Computed values

crystal	space group	method	result
AsCaGa2O7P	R3	MACE-MPA-0 (machine-learned potential)	volume 15.7 Å³ per atom
CdO7PbTa2	Imma	PBEsol	energy of mixing from Pb2Ta2O7 and Cd2Ta2O7 in the Fd-3m structure -33.88 meV/atom